Formula & Symmetry & Method & Result \\
\hline
trigonal NaTlNpF$_6$ & P$\bar{3}$1c & r²SCAN+U & Tl 6s orbital occupancy per atom 1.9; centre of gravity of the occupied Tl 6s states with respect to the top of the valence band -2.49 eV; Tl 6p orbital occupancy per atom 0.3; centre of gravity of the occupied Tl 6p states with respect to the top of the valence band -3.97 eV; Np 6d orbital occupancy per atom 1.2; centre of gravity of the occupied Np 6d states with respect to the top of the valence band -4.38 eV \\
monoclinic C$_7$H$_5$CdN$_3$S$_2$ & P2$_1$/c & r²SCAN+rVV10 & hole effective mass along the b axis 4.9 mₑ; hole effective mass m$_h$* at 25° from the (100) normal 7.4 mₑ; m$_h$* at 4° from [10$\bar{1}$] 23 mₑ \\